r²SCAN run on TiSi (space group Cmmm) finished: atomic volume = 14.4 A^3/atom
GGA-PBEsol run on GeSi2 (space group Cm, no. 8), neutral vacant germanium site (Va(Ge)) (site 1 of 4), Ge-rich case, periodic cell with 36 atoms (remark: doubtful: it includes the strain energy of another functional's geometry) finished: ΔEf = 3.21 eV